DFT (r2SCAN) predicts that InGe14Si3 (space group P31m) (close pair) has a lattice parameter along the a axis of 6.931 Å, a lattice parameter c of 19.79 Å and a minimum In–In separation of 2.758 Å. DFT (PBEsol) gives gallium substituting for germanium (Ga_Ge) in GeSiO₄ (space group #20) (1 of 4 replaced) a lattice parameter along the a axis of 7.148 Å, a cell parameter along the b axis of 7.170 Å, a lattice parameter c of 6.989 Å, an average of the 4 shortest interatomic distances from the doping site of 1.821 Å and an atomic volume change ΔΩ/Ω0 of 2.079 %. DFT (r2SCAN) gives selenium substituting for tellurium (Se_Te) in a sheet of copper(II) telluride (1 of 16 replaced) (remark: doubtful: the cells may differ in a second way, such as a distortion that only some of them made, so their differences needn't come from the stated change) a lattice parameter along the a axis of 3.322 Å, a cell parameter along the b axis of 3.958 Å, an out-of-plane distance between the outermost atoms of 3.850 Å, an average of the 4 shortest interatomic distances from the doping site of 2.423 Å and a relative change in area per atom of 1.165 %. DFT (PBE) gives TaNbO5 (space group Pmn21) a lattice parameter along the a axis of 3.858 Å, a cell parameter along the b axis of 3.950 Å, a lattice parameter c of 13.06 Å, a density of 5.902 g/cm3, an average nearest-neighbor distance of 1.885 Å and a shortest interatomic distance of 1.794 Å. DFT (PBEsol) gives MoReS2Te2 (space group Imm2) a lattice parameter along the a axis of 6.940 Å, a cell parameter along the b axis of 7.220 Å, a lattice parameter c of 10.16 Å, a density of 7.846 g/cm3, an average nearest-neighbor distance of 2.480 Å and a shortest interatomic distance of 2.334 Å. DFT (PBE) gives silicon substituting for boron (Si_B) in NaMgBO₃ (space group #15) (1 of 6 replaced) a lattice parameter along the a axis of 5.137 Å, a cell parameter along the b axis of 8.942 Å, a lattice parameter c of 5.637 Å, an average of the 3 shortest interatomic distances from the doping site of 1.628 Å and an atomic volume change ΔΩ/Ω0 of 3.853 %. DFT (r2SCAN) predicts that Cl substituting for O (site 1 of 3) in ScLuAl2O6 (space group P-3m1) (1 in 18) has a lattice parameter along the a axis of 3.314 Å, a lattice parameter c of 11.87 Å, a ⟨dNN⟩ at the dopant site of 2.188 Å and an atomic volume change ΔΩ/Ω0 of 4.406 %. DFT (PBEsol) predicts that NaLi₂H₃ (space group #164) has a lattice parameter along the a axis of 3.035 Å and a lattice parameter c of 7.446 Å. DFT (PBEsol) gives scandium substituting for zirconium (Sc_Zr) in HfZrC₂ (space group #123) (1 of 8 replaced) a lattice parameter along the a axis of 3.277 Å, a lattice parameter c of 4.635 Å, an average of the 6 shortest interatomic distances from the doping site of 2.324 Å and an atomic volume change ΔΩ/Ω0 of -0.248 %. DFT (PBEsol) gives LaBi₂FeO₆ (space group #146) a lattice parameter along the a axis of 5.909 Å and a lattice parameter c of 14.57 Å. DFT (PBEsol) predicts that Cd₂ZnTe₃ (space group #119) has a lattice parameter along the a axis of 4.478 Å and a lattice parameter c of 19.20 Å. DFT (PBE) predicts that WMoSi₄ (space group #11) has a lattice parameter along the a axis of 4.547 Å, a cell parameter along the b axis of 4.561 Å, a lattice parameter c of 7.889 Å, a density of 7.960 g/cm3, an average nearest-neighbor distance of 2.605 Å and a conventional-cell β of 90.17 deg. DFT (r2SCAN) predicts that bismuth substituting for magnesium (Bi_Mg) in MgCu₃S₂Se₂ (space group #156) (1 of 4 replaced) has a lattice parameter along the a axis of 3.816 Å, a lattice parameter c of 12.94 Å, an average of the 4 shortest interatomic distances from the doping site of 2.641 Å and an atomic volume change ΔΩ/Ω0 of 2.172 %. DFT (PBEsol) predicts that BiSbSeTe₂ (space group #8) has a lattice parameter along the a axis of 19.85 Å, a cell parameter along the b axis of 4.244 Å, a lattice parameter c of 7.348 Å, a density of 7.194 g/cm3, an average nearest-neighbor distance of 2.974 Å and a conventional-cell β of 97.34 deg. DFT (PBEsol) predicts that NbMoN₂ (space group #44) has a lattice parameter along the a axis of 2.886 Å, a cell parameter along the b axis of 11.43 Å and a lattice parameter c of 4.943 Å. DFT (PBEsol) gives InGa₄Sb₅ (space group #160) a lattice parameter along the a axis of 4.383 Å, a lattice parameter c of 53.67 Å, a density of 5.593 g/cm3, an average nearest-neighbor distance of 2.660 Å and a shortest interatomic distance of 2.641 Å.